Simulation summary

r2SCAN meta-GGA gives the Co-O pair (Co on Cu's site and interstitial O) in Cu in Fm-3m (108-site supercell) a Co-O distance (in the most stable configuration found) of 1.91 Å.
r²SCAN+rVV10//rev-vdW-DF2 predicts that MoCl4* on Si-precovered Mo(321), 5.4 Si nm⁻² (1.11 nm² of surface per periodic cell) (remark: the same calculation in rev-vdW-DF2 missed its lab check on clean surfaces; it may split as it lands; an adsorbed state may be short-lived) has a change in adsorption energy from the clean surface (positive if weaker) of 2.48 eV.
LAK on r²SCAN geometries gives a Zn atom (with a share of the trapped electrons; neighbours O at 1.97, 2.03 and 2.08 Å; nearest metal Zn at 2.42 Å; 1.64 Å from the defect) at an O vacancy with one H 2.4 Å away (charge -1; as H on metal; the missing O was bonded to 1 In, 1 Ga and 2 Zn; the metals nearest to the vacant site are Zn at 1.5 Å, Zn at 1.6 Å, In at 2.0 Å, Ga at 3.0 Å and Ga at 3.6 Å) in amorphous In-Ga-Zn oxide (In:Ga:Zn = 1:1:2) (remark: such values missed their lab check; a learned potential made the glass; it may ionize in a larger cell; metals trap two of the electrons, and in HSE06 such forms are almost never as stable as charge +1; includes a lasting rearrangement of the glass) a quadrupole coupling C_Q of ⁶⁷Zn of -12.4 MHz and a field-gradient asymmetry η of 0.82.
DD-PBE0 on HSE06 geometries gives vanadium (V, which isn't a vacancy) on Si's site in Si2N2O in Cmc21 (charge -1, spin 1, about C1 symmetry, nucleus: V with 1 O at 1.81 Å and 3 N at 1.92 to 1.95 Å, part of the defect and with the most spin) a net spin on the atom (in its Voronoi cell) of 1.837 electrons.
RPBE predicts that palladium diffusion along the Σ5 (210)[001] symmetric tilt grain boundary in fcc iridium (remark: the same calculation in r2SCAN missed its lab check) has a segregation energy from its most stable site in bulk Ir (negative if bound) of -0.58 eV.
RPBE on r²SCAN geometries predicts that Be at an Nb site in a-NbN (site-averaged) (remark: not checked against measurements; a learned potential made the glass) has a substitution energy (against bulk Be and bulk Nb) of 1.08 eV.
HSE06 (relaxed in HSE06) gives interstitial hydrogen in low-density amorphous InGaZnO4 (4.75 g/cm³) (averaged over samples, Fermi level at EC, chemical potential from ½H2) (remark: a learned potential made the glass; the activation energy is too high, to judge by measurements) a lowest formation energy plus long-range migration barrier (charge +1) of 0.52 eV.
r²SCAN+rVV10 gives the band of the N-H stretch of NH bonded to two Si (5 modes per cell) at the reacting site before the step N-H* + HfCl4 → N-HfCl3* + HCl on β-Si3N4(10-10) (NH2: 4.5 nm⁻², NH: 4.5 nm⁻²) (cell covering 1.3 square nanometres) (remark: such values missed their lab check in r2SCAN+rVV10) a harmonic wavenumber (intensity-weighted mean) of 3523 cm-1, an anharmonic wavenumber (Morse estimate) of 3365 cm-1 and a harmonic wavenumber with D in place of H of 2574 cm-1.
PBE0-D3(BJ) on r²SCAN+rVV10 geometries gives the reaction Na-O + H2 → Na-H + H-O of one molecule with one Na-O bond in glassy Na2Si2O5 (minimum from a search over such bonds) (remark: the same calculation in r2SCAN+rVV10 missed its lab check on reaction energies; a learned potential made the glass; the search is unsure in glasses with a metal; the attacked bond doesn't fully break) a reaction energy (from the free gas and the empty glass, negative if favourable) of 0.42 eV.
PBEsol ΔSCF on HSE06 geometries gives an O atom (bonded to 1 Al at 1.81 Å and 2 Ga at 1.88 to 1.94 Å; 4.5 Å from the defect's centre; 0.1 Å into the amorphous Al2O3 from the interface) at an O vacancy (charge +2; 0.2 Å into the amorphous InGaZnO4 from the interface) in a stack of amorphous Al2O3/amorphous InGaZnO4 heterostructure (remark: atoms' shifts narrowly missed their lab check; one small model of the interface; includes a wider rearrangement of the stack) a final-state (screening) part of the O 1s shift (relative to the same atom without the defect) of 0.05 eV.
rev-vdW-DF2 predicts that the reaction WH2Cp2(g) + 10 H2O(g) → W(s) + 10 CO(g) + 16 H2(g) (remark: this method missed its lab check, putting depositions too far uphill) has an electronic reaction energy of 15.34 eV, a reaction free energy with each gas at 1 bar (200 °C) of 2.59 eV, a reaction free energy with each gas at 1 bar (300 °C) of 0.61 eV and a reaction free energy with each gas at 1 bar (400 °C) of -1.41 eV.
LAK on r²SCAN geometries predicts that an O atom (bonded to 2 In and 1 Ga; 2.23 Å from the defect) at an O vacancy (charge +2; the missing O was bonded to 3 In and 1 Ga; nearest metals In at 2.2 Å, In at 2.3 Å, Ga at 2.4 Å, In at 2.5 Å and In at 3.3 Å) in In-Ga-Zn oxide (amorphous, 2:1:1 metal atomic ratio) (remark: such values missed their lab check; a learned potential made the glass) has a quadrupole coupling C_Q of ¹⁷O of 5.34 MHz.
r²SCAN+rVV10 on rescaled r²SCAN geometries predicts that P at a vacancy trap on the Al sublattice of Ni2Al3 in P-3m1 (energetically preferred Al site, P adjacent to 5 Ni and 6 Al, includes forming the vacancy, P2 gas as the phosphorus source, removed atom going to pure aluminum) (remark: not checked against measurements) has a solution energy (without zero-point energy) of -0.70 eV and a solution energy (with zero-point energy from r2SCAN) of -0.68 eV.
RPBE//rev-vdW-DF2 predicts that the reaction CH3CHC* → CH2CHC* + H* on Mo/Si-terminated tetragonal MoSi2(110) has an activation barrier from the adsorbed reactant of 1.00 eV.
DFT (PBEsol) predicts that the band of the symmetric C-H stretch of CH3 bonded to Si (3 modes per cell) at the reacting site after the step O-H* + SiMe3(NMe2) → O-SiMe3* + HNMe2 on Si0.5Ge0.5(100) with OH bonded to each dimer's Si and H bonded to its Ge, alternating from side to side along the dimer row (cell covering 1.2 square nanometres) (remark: not checked against measurements; one random arrangement of the alloy; the product may have lower forms; rough, from few k-points) has an infrared intensity (per cell, summed over both in-plane directions) of 6.2 km/mol.
optB86b-vdW gives bilayer InTe (GaSe type), antiparallel, AbbA BaaB (site letters run upward through the stack, cations lowercase and anions uppercase) (remark: not checked against measurements) an interlayer shear mode of rigid layers of 11.3 cm-1 and an interlayer breathing mode of rigid layers of 21.0 cm-1.
ωB97M-V/SMD//B3LYP-D4 gives the aqueous cleavage of the Si-H bond of SiH2(GeH3)-H (a cluster model of SiGe) by water (helped by NH3) (3 further explicit waters, etchant at 1 mol/L, associative path) (remark: this method missed its lab check) a gas-phase electronic part of the Gibbs energy barrier at 25 °C of 33.3 kJ/mol, a continuum solvation part of the Gibbs energy barrier at 25 °C of 15.6 kJ/mol, a zero-point part of the Gibbs energy barrier at 25 °C of -2.0 kJ/mol, a thermal enthalpy part of the Gibbs energy barrier at 25 °C of -1.5 kJ/mol and an entropic (-TΔS) part of the Gibbs energy barrier at 25 °C of 52.4 kJ/mol.
HSE06 hybrid DFT gives Zn on Al's site next to Zn on Al's site in wurtzite AlN in P63mc (charge 0, spin 1, about Cs symmetry, nucleus: N with 2 Al at 1.86 to 1.87 Å and 2 Zn at 1.98 to 2.20 Å, with the most spin) (remark: sensitive to the k-mesh) an isotropic ¹⁴N hyperfine coupling a of 9.61 MHz, an axial ¹⁴N hyperfine coupling b (A∥ = a + 2b) of 15.4 MHz, a quadrupole coupling eQVzz/h of ¹⁴N of 5.61 MHz, a field-gradient asymmetry η of 0.15, a net spin on the atom (in its Voronoi cell) of 0.671 electrons and a net s spin on the atom (in its PAW sphere) of 0.016 electrons.
r²SCAN+rVV10 + harmonic transition-state theory on rescaled rev-vdW-DF2 geometries and vibrations gives penetration of atomic chlorine into the silicon-terminated (011) surface of IrSi (b < a < c, 1.3 × 10¹⁴ cm⁻² Cl, initial state the most stable surface site, final state the most stable site up to 2.15 Å deep) (remark: not checked against measurements; a whole plane shifted sideways, so it may depend on the slab's size; the saddle leads to a state with a displaced host atom) a log10 of the rate constant in s⁻¹ (200 °C) of -67.3, a log10 of the rate constant in s⁻¹ (300 °C) of -53.5 and a log10 of the rate constant in s⁻¹ (400 °C) of -43.8.
HSE06 hybrid DFT predicts that an Ag substitutional (Ag_C) in cubic diamond (carbon) (charge -2, spin 1/2, about Cs symmetry, nucleus: Ag with 12 C at 1.90 to 2.59 Å, part of the defect, 1.91 Å from the atom with the most spin) has a net spin on the atom (in its Voronoi cell) of 0.228 electrons, a net s spin on the atom (in its PAW sphere) of -0.003 electrons, a net p spin on the atom (in its PAW sphere) of 0.046 electrons, a net d spin on the atom (in its PAW sphere) of 0.150 electrons and a net f spin on the atom (in its PAW sphere) of 0.002 electrons.
harmonic transition-state theory on rev-vdW-DF2 predicts that the reaction SiH2I2* → SiHI2* + H* on Si-terminated CoSi2(111) precovered with 6.3 I per nm² (1.12 nm² cell) (remark: this method missed its lab check on clean surfaces' barriers; the layer rearranges into a lower form than its reference; the layer has a lower arrangement that the search missed) has a log10 of the backward rate constant in s⁻¹ (300 °C, per site at unit coverages) of 5.7.
r²SCAN+rVV10 gives hydroxylated α-Al2O3(0001), with 15.3 bridging OH per nm², after replacing 5.1 OH per nm² by Br (1.37 nm² cell) (remark: a rebuilt layer, which a real surface needn't reach) a mean Bader charge before the modification (lifted surface Al bonded to 2 Br of the added atoms) of 2.60 e and a mean Bader charge after the modification (lifted surface Al bonded to 2 Br of the added atoms) of 2.49 e.
PBEsol ΔSCF on r²SCAN+rVV10 geometries gives a C atom (in a molecule with no bond to the surface; bonded to H and 2 C; one of 5 alike) of intact adsorbed SiPh(OMe)3 on silanol-terminated SiO2 (α-cristobalite, (101) face) with 4.9 single ≡Si–OH sites per nm² (surface coverage 0.61 nm⁻²) (remark: not checked against measurements) a core-level C 1s binding-energy shift (relative to C bonded to H and 2 C in gaseous SiPh(OMe)3, a mean over 5 such atoms) of 0.78 eV.
DD-PBE0 on HSE06 geometries gives Y on Hf's site next to interstitial H in HfZrO4 in Pc (polar orthorhombic phase, Hf and Zr in alternate (001) planes, charge -1, spin 1/2, about C1 symmetry, nucleus: Zr with 7 O at 2.03 to 2.30 Å, 3.55 Å from the atom with the most spin) (remark: this charge is never the stable one) a net spin on the atom (in its Voronoi cell) of 0.009 electrons.
rev-vdW-DF2//r²SCAN+rVV10 gives the etch step *RuO2 + *F → RuO2F(g) (the Ru is an adatom, and takes F from the terrace) on Ru(10-10) at a terrace loading of 1.1 F/nm² (simulation cell with a 0.92 nm² cross-section parallel to the surface) (remark: not checked against measurements; its electronic state is in doubt; r2SCAN+rVV10's magnetism here may be an artefact; the open-shell product is less sure) an overall barrier (largest rise from any state to a later one, desorption included) of 6.33 eV.
rev-vdW-DF2 predicts that the reaction C2* → 2 C* on Al/Cu-terminated θ-CuAl2(101) (remark: this method missed its lab check; the surface itself rearranges) has an activation barrier from the adsorbed reactant of 1.51 eV.
rev-vdW-DF2//r²SCAN+rVV10 predicts that the removal of one surface atom as SiBr2(g) on Br-covered Si(111) at 5.2 Br atoms/nm², starting from the clean (2×2) reconstruction with adatoms and rest atoms (simulation cell with a 1.53 nm² cross-section parallel to the surface) (remark: not checked against measurements; a rebuilt layer, which a real surface needn't reach; an upper bound) has a removal energy (at the easiest site found, with any ligands taken from the surface) of 3.14 eV.
RPBE predicts that a single Na adatom on Ta(110) (remark: the same calculation in r2SCAN+rVV10 missed its lab check on barriers) has a hopping diffusion barrier in the easiest direction of 0.033 eV.
optB88-vdW//rev-vdW-DF2 predicts that the reaction Zr(N(CH3)2)3(Cp)* → Zr(CH3NCH2)(N(CH3)2)2(Cp)* + H* on Al-terminated D023-ZrAl3(110) (remark: this method puts whole depositions too far uphill) has a reaction energy (each species adsorbed separately) of -0.60 eV.
HSE06 ΔSCF on r²SCAN+rVV10 geometries predicts that a C atom (bonded to 3 H and O) of intact adsorbed MeOH on bare amorphous HfO2 (coverage 0.84 per nm²) (remark: not checked against measurements; one small patch, and a learned potential made the glass; at best metastable, as a reacted form is lower) has a core-level C 1s binding-energy shift (relative to C bonded to 3 H and O in gaseous MeOH) of -0.31 eV.
r²SCAN+rVV10 predicts that a free-standing (110) film of 4 cation layers cut from α-PbO2-type (Pbcn) TiO2 (indexed on a 4.5 × 5.5 × 4.9 Å cell, with 2 HF taken up on each face per 35 Å² cell) (remark: not checked against measurements) has a change from the bulk in the spacing between cation layers 1 and 2 (counted from the surface, mean of both faces) of 0.1 % and a change from the bulk in the spacing between cation layers 2 and 3 (counted from the surface, mean of both faces) of 0.1 %.
r2SCAN meta-GGA gives a Zn atom (bonded to 4 O; 3.47 Å from the defect) at an O vacancy holding one H (charge -1; as H on metal; the missing O was bonded to 2 Ga and 2 Zn; nearest metals Zn at 1.8 Å, Zn at 2.2 Å, Ga at 2.7 Å, Ga at 3.1 Å and Ga at 3.4 Å) in amorphous In-Ga-Zn oxide (In:Ga:Zn = 1:3:6) (remark: not checked against measurements; a learned potential made the glass; it may ionize in a larger cell; metals trap two of the electrons, and in HSE06 such forms are almost never as stable as charge +1; without the cell's charged background, about 0.2 eV higher per unit of positive charge; with the core hole its sign may differ) an initial-state Zn 1s binding-energy shift (relative to its element's mean in the defect-free film) of 0.05 eV and an initial-state Zn 1s binding-energy shift (relative to the same atom without the defect) of -0.30 eV.